Simulation summary

We ran hybrid DFT (HSE06) on orthorhombic Gd$_{3}$NbO$_{7}$ (Pnma) and found that its high-frequency dielectric constant is 4.29, its index of refraction (n) is 2.07, its linear birefringence is 0.039, its below-gap reflectance is 0.122 and its electronic polarisability is 18.8 Å³ per formula unit.
When monoclinic FeAs$_{2}$O$_{6}$ (C2/m) is calculated with hybrid DFT (HSE06), the high-frequency dielectric constant is 3.75, the index of refraction (n) is 1.94, the linear birefringence is 0.152, the below-gap reflectance is 0.102 and the electronic polarisability is 10.5 Å³ per formula unit.
We ran hybrid DFT (HSE06) on monoclinic C$_{4}$H$_{7}$KO$_{6}$ (Cc) and found that its high-frequency dielectric constant is 2.29, its index of refraction (n) is 1.51, its linear birefringence is 0.078, its below-gap reflectance is 0.042 and its electronic polarisability is 12.4 Å³ per formula unit.
When monoclinic KTbGeS$_{4}$ (P2$_{1}$) is calculated with r²SCAN and r²SCAN+rVV10, the high-frequency dielectric constant is 4.57, the ionic permittivity is 4.79, the index of refraction (n) is 2.14, the linear birefringence is 0.295, the below-gap reflectance is 0.131 and the electronic polarisability is 22.6 Å³ per formula unit.